transition-state theory on HSE06-D3(BJ)//r2SCAN+rVV10 run on a-HfO₂ with a surface OH coverage of 6.7 per nm², reaction O-H* + HfCl4 → O-HfCl3* + HCl at a full inhibitor layer of 1,2-ethanedithiol (bound by ethanedithiol + OH* → C2H5S2* + H2O; 3.3 per nm²), less one molecule per cell,, 1.19 nm² slab cell, gas phase at 10 Pa (remark: not checked against measurements; an unconfirmed saddle; one patch of a glass that a learned potential made; with estimated vibrations) finished: log10 of the net rate per site in s⁻¹ at 150 °C, ignoring competing reactions = 1.2, log10 of the net rate per site in s⁻¹ at 250 °C, ignoring competing reactions = 3.4, log10 of the net rate per site in s⁻¹ at 350 °C, ignoring competing reactions = 3.8
transition-state theory on r2SCAN+rVV10 run on bare (0001) face of ruthenium, reaction Co(iPr-amd)2 → Co(iPr-amd)* + iPr-amd* (Co(iPr-amd)2 = bis(N,N'-diisopropylacetamidinato)cobalt), 1.57 nm² slab cell, gas phase at 10 Pa (remark: this method missed its lab check on sticking probabilities; a higher saddle may lie on the way; crowded by its periodic images; the adsorbed molecule has a nearly broken bond; the product can fall back, so it assumes a further step that takes 1 s; with estimated vibrations) finished: log10 of the net rate per site in s⁻¹ at 150 °C, ignoring competing reactions = -1.4, log10 of the net rate per site in s⁻¹ at 250 °C, ignoring competing reactions = -1.2, log10 of the net rate per site in s⁻¹ at 350 °C, ignoring competing reactions = -1.1, log10 of the net rate per site in s⁻¹ at 450 °C, ignoring competing reactions = -1.0
transition-state theory on r2SCAN+rVV10 run on bare (110) face of tungsten, reaction HfCl4 → HfCl3* + Cl* at a full inhibitor layer of aniline (bound by aniline → C6H6N* + ½ H2; 2.7 per nm²), 1.48 nm² slab cell, gas phase at 10 Pa (remark: not checked against measurements; from a constrained structure, not a true saddle; the product can fall back, so it assumes a further step that takes 1 s; the top may be a constrained point on the way into the layer; with estimated vibrations) finished: log10 of the net rate per site in s⁻¹ at 150 °C, ignoring competing reactions = 0.8, log10 of the net rate per site in s⁻¹ at 250 °C, ignoring competing reactions = -2.1, log10 of the net rate per site in s⁻¹ at 350 °C, ignoring competing reactions = -3.9
transition-state theory on r2SCAN+rVV10 run on bare Cu(111), reaction [C6H5N]H* + HfCp(OMe)3 → [C6H5N]Hf(C5H5)(OMe)2* + MeOH (HfCp(OMe)3 = (cyclopentadienyl)trimethoxohafnium) at a full inhibitor layer of aniline (bound by aniline → C6H6N* + ½ H2; 5.4 per nm²), less one molecule per cell,, 1.48 nm² cell, gas at 10 Pa (remark: not checked against measurements; with estimated vibrations) finished: log10 of the net rate per site in s⁻¹ at 150 °C, ignoring competing reactions = -29.5, log10 of the net rate per site in s⁻¹ at 250 °C, ignoring competing reactions = -24.0, log10 of the net rate per site in s⁻¹ at 350 °C, ignoring competing reactions = -20.5
transition-state theory on rev-vdW-DF2//r2SCAN+rVV10 run on a-SiO₂ with a surface OH coverage of 4.1 per nm², reaction CoCp(CO)2 → Co(C5H5)(CO)* + CO (CoCp(CO)2 = dicarbonyl(cyclopentadienyl)cobalt) at a full inhibitor layer of acetic acid (bound by AcOH + OH* → C2H3O2* + H2O; 3.4 per nm²), 1.45 nm² slab cell, gas phase at 10 Pa (remark: not checked against measurements; from a constrained structure, not a true saddle; one patch of a glass that a learned potential made; the slab has a lower form; with estimated vibrations) finished: log10 of the net rate per site in s⁻¹ at 150 °C, ignoring competing reactions = -23.1, log10 of the net rate per site in s⁻¹ at 250 °C, ignoring competing reactions = -18.7, log10 of the net rate per site in s⁻¹ at 350 °C, ignoring competing reactions = -15.7
transition-state theory on rev-vdW-DF2//r2SCAN+rVV10 run on bare TiN(100), reaction Ru(cymene)(chd) → Ru(chd)* + cymene* (Ru(cymene)(chd) = (1,3-cyclohexadiene)(p-cymene)ruthenium) at a full inhibitor layer of acetic acid (bound by AcOH → C2H3O2* + ½ H2; 5.6 per nm²), less one molecule per cell,, 1.78 nm² cell, gas at 10 Pa (remark: not checked against measurements; from a constrained structure, not a true saddle; the final products' energy is unknown; with estimated vibrations) finished: log10 of the net rate per site in s⁻¹ at 150 °C, ignoring competing reactions = -55.6, log10 of the net rate per site in s⁻¹ at 250 °C, ignoring competing reactions = -45.4, log10 of the net rate per site in s⁻¹ at 350 °C, ignoring competing reactions = -38.5